{"formula": "thermal ALD of Ru on Ru(10-15) from Ru(PhEt)(chd), then O3", "case": "doses: 10 Pa for 2 s then 100 Pa for 10 s, with 5 s purges, PhEt: ethylbenzene, chd: 1,3-cyclohexadiene", "xc": "a mean-field microkinetic model on RPBE//rev-vdW-DF2 (worse than guessing on published processes)", "remark": "this model missed its lab check; every site acts as a step edge in the model; the precursor already loosens a ligand as it lands; the model has no sink for the precursor's carbon, so any that stays limits growth; saturation is unsure, as dense layers rebuild the surface", "low-temperature edge of the ALD window for temperatures scanned from 50 to 400 °C [°C]": 200}